Simulation summary

Calculations on SrAg2SiSeS3 (P1) with GW (G0W0@r2SCAN) yield a calculated direct gap Eg^dir of 2.30 eV, a QP weight at the VBM of 0.78, a CBM quasiparticle weight Z of 0.80, a calculated band gap including spin-orbit coupling of 1.71 eV and a calculated min. direct gap (incl. SOC) of 2.29 eV. With r2SCAN, we obtain for CaGe2MnNi (I-4m2, #119) a Mn 3d electron count per atom (filled states) of 5.7, a centre of gravity of the occupied Mn 3d states with respect to the Fermi energy of -2.93 eV, a Ni 3d electron count per atom (filled states) of 8.9, a centre of gravity of the occupied Ni 3d states with respect to the Fermi energy of -1.87 eV, a Ge 4s electron count per atom (filled states) of 1.5 and a centre of gravity of the occupied Ge 4s states with respect to the Fermi energy of -9.05 eV. Calculations on U2O2Cl5 (Cmmm) with r2SCAN+U yield an incompressibility of 48 GPa. Calculations on Ag2GeSSe2 (Cmc2_1, #36) with r2SCAN+rVV10 yield a band gap pressure coefficient of 23.9 meV/GPa, a calculated band gap volume deformation potential of -1.19 eV and a bulk modulus of elasticity of 49.7 GPa. Calculations on MgNiO2 (P4/mmm, #123) with HSE06 yield a calculated direct gap Eg^dir of 5.03 eV. With r2SCAN+rVV10, we obtain for C24H20N2O12 (P-1) a valence-band hole effective mass at an angle of 5° to c of 4.9 m₀ and a hole eff. mass (26° from [1−10]) of 10 m₀. With r2SCAN, we obtain for Sr3Ag2Zn2 (C2/m) an incompressibility of 32 GPa. Calculations on Ag2Cu2Pd5 (P-1, #2) with r2SCAN yield a CIELAB lightness L* of 82, a CIELAB a* of 1, a b* coordinate in CIELAB colour space of 5 and a CIELAB chroma C* of 5.